DFT results

Within r2SCAN-D4//ωB97X-D3(BJ), the gas-phase dissociative electron attachment e⁻ + HfCp2Br → HfCpBr + Cp⁻ (remark: not checked against measurements; a ground state's spin is unsure) is found to have a thermochemical threshold at 0 K of 2.83 eV. Within rev-vdW-DF2, Al(CH3)3I* on Mo(111) (remark: this method missed its lab check) is found to have a ΔE_form (ref. Al(s), CH4(g), HI(g), H2(g)) of -1.60 eV. The 90° partial dislocation of Shockley type in SiC [F-43m] (Burgers vector 1/6⟨112⟩, line along ⟨110⟩, glide plane (111), core structure: glide set, with the single-period reconstruction, dipole array with cores 15 Å apart) was studied in dielectric-dependent r2SCAN hybrid on r2SCAN geometries (remark: the same calculation in r2SCAN missed its lab check), where its core energy relative to the lowest-energy core structure in r2SCAN, average of the C and Si cores equals 0.084 eV/Å. Within transition-state theory on ωB97M-V//r2SCAN+rVV10, the reaction AcOH → OAc* + H* (by O-H scission; AcOH = acetic acid) on amorphous Al2O3 with 7.2 OH/nm² (at a gas pressure of 10 Pa, in a 1.11 nm² simulation cell) (remark: r2SCAN+rVV10 missed its lab check on sticking probabilities; includes a surface proton's move; one patch of a glass that a learned potential made; the product can fall back, so it assumes a further step that takes 1 s; the slab has a lower form) is found to have a lg(r_net / s⁻¹) per site, competing pathways excluded, T = 150 °C of 1.2, a lg(r_net / s⁻¹) per site, competing pathways excluded, T = 250 °C of 0.3, a lg(r_net / s⁻¹) per site, competing pathways excluded, T = 350 °C of -1.8 and a lg(r_net / s⁻¹) per site, competing pathways excluded, T = 450 °C of -3.3. A Ga atom (bonded to 5 O; 3.37 Å from the defect) at an O vacancy holding two H (charge 0; as two H on metals; the missing O was bonded to 3 Ga; nearest metals Ga at 1.7 Å, Ga at 1.9 Å, Ga at 2.1 Å, Ga at 2.9 Å and Ga at 3.2 Å) in am-Ga2O3 was studied in HSE06 on r2SCAN geometries (remark: such values missed their lab check; a learned potential made the glass), where its ⁷¹Ga NMR quadrupolar coupling parameter C_Q equals 24.2 MHz. Within r²SCAN, an iodine interstitial defect in Cu [Fm-3m] (most stable site, I takes a site of Cu and pushes that atom out, I next to 13 Cu, host Cu displaced off the lattice sites) is found to have a ħω_min of the three I normal modes (frozen host) of 13 meV, an I vibrational energy ħω (middle of three modes, frozen host lattice) of 14 meV and a highest of the three localised-mode energies of iodine (frozen host) of 14 meV. Within ωB97M-V//ωB97X-D3(BJ), the gas-phase dissociation Si(nPr)⁻ → Si⁻ + nPr (remark: not checked against measurements) is found to have a ΔE of dissociation at 0 K of 2.34 eV. Within ωB97M-V//ωB97X-D3(BJ), the gas-phase ion-pair formation e⁻ + SnH2Et2 → SnH2Et⁻ + C2H5⁺ + e⁻ (remark: not checked against measurements) is found to have a thermochemical threshold at 0 K of 8.98 eV. A Ga atom (bonded to 4 O; 3.44 Å from the defect) at interstitial H (charge +1; as a hydroxyl; nearest metals Zn at 2.5 Å, In at 2.6 Å, Ga at 2.6 Å, Zn at 2.6 Å and Zn at 2.8 Å) in amorphous InGaZnO4 of low density (4.75 g/cm³) was studied in LAK on r2SCAN geometries (remark: such values missed their lab check; a learned potential made the glass; includes a lasting rearrangement of the glass), where its ⁷¹Ga NMR quadrupolar coupling parameter C_Q equals 20.2 MHz. the conversion of surface-bound AlH3Cl and WCl4 into surface-bound WHCl4 and AlH2Cl on W(110) was studied in optB88-vdW//rev-vdW-DF2 (remark: this method puts whole depositions too far uphill), where its surface reaction energy ΔE, each adsorbate in its own cell equals 0.09 eV. Within r²SCAN, an In atom (bonded to 5 O and 1 H; to 6 O without the defect; 1.97 Å from the defect) at an O vacancy holding two H (charge 0; as two H on metals; the missing O was bonded to 4 In; nearest metals In at 2.0 Å, In at 2.2 Å, In at 2.3 Å, In at 2.6 Å and In at 3.7 Å) in am-In2O3 (remark: not checked against measurements; a learned potential made the glass; with the core hole its sign may differ) is found to have an In 1s BE shift (initial state only) vs. mean In BE of the defect-free film of 0.48 eV and a ΔE_B(In 1s, initial state) with respect to the same site in the defect-free cell of 0.21 eV. Within PBEsol ΔSCF on r2SCAN+rVV10 geometries, a Cl atom (bonded to 3 La of the surface) of the adsorbed product of the step HfCl4 → HfCl3* + Cl* on bare hexagonal La2O3(0001) (coverage 0.83 per nm²) (remark: its lab check passed, but had no case like this; the product may have lower forms; a little less sure, as it converged slowly) is found to have an E_B(Cl 2p3/2) (adsorbate-free surface E_vac = 0, calibrated to one experimental line) of 202.51 eV. the exchange reaction MoF5(g) + AlCl3(g) → MoClF4(g) + AlCl2F(g) was studied in collision theory for hard spheres 5 Å across (remark: not checked against measurements; no saddle was found, and the real rate may be far lower; the pair may be trapped as a complex), where its log10 k_∞ at 100 °C (upper limit, k_∞ in cm³ molecule⁻¹ s⁻¹) equals -9.6, its log10 k_∞ at 200 °C (upper limit, k_∞ in cm³ molecule⁻¹ s⁻¹) equals -9.6, its log10 k_∞ at 300 °C (upper limit, k_∞ in cm³ molecule⁻¹ s⁻¹) equals -9.5 and its log10 k_∞ at 400 °C (upper limit, k_∞ in cm³ molecule⁻¹ s⁻¹) equals -9.5. Ta_2 on fully CH3-terminated Si(111) (one CH3 on each top Si atom) (no reaction with the surface) was studied in HSE06+D3(BJ)//r2SCAN+rVV10 (remark: the same calculation in r2SCAN+rVV10 missed its lab check; may include a change of the surface itself; rests on an intact structure that is metastable against reacting with the surface; a lower structure may have been missed), where its energy of the heaped or upright form less the flat-lying form equals -0.45 eV. C_N at the 180° (10-10) domain wall in wurtzite AlN (IDB* (zigzag) domain wall, total defect charge q = -1, one per 93 Å² of wall area, no bowing or kinks during wall motion) was studied in HSE06 on r2SCAN+rVV10 geometries (remark: not checked against measurements; uncorrected for its images' field, which can attract the wall), where its activation energy of the single wall step that crosses the defect, taken in the easier direction equals 2.887 eV, its barrier to the wall stepping through the defect in the less favorable direction equals 2.988 eV, its overall activation energy for the domain wall to cross the defect, easier direction equals 3.131 eV and its ΔE_barrier for the DW to pass the defect, overall, harder direction equals 3.152 eV. an unsupported ultrathin film of rutile-phase GeO2 (P42/mnm) consisting of 4 cation planes parallel to (110) (2×1 lateral supercell (A = 36 Å²), top and bottom surfaces each carrying 1 NH3) was studied in LDA on r2SCAN+rVV10 geometries (remark: not checked against measurements), where its surface energy per unit area (mean of both faces, relative to the crystal and free NH3 at 0 K) equals 0.41 J/m², its formation energy from bulk rutile (P42/mnm) and free NH3 molecules at 0 K equals 114.0 meV per cation and its ΔE_ads per NH3 vs. the bare slab (exothermic if negative) equals -1.941 eV.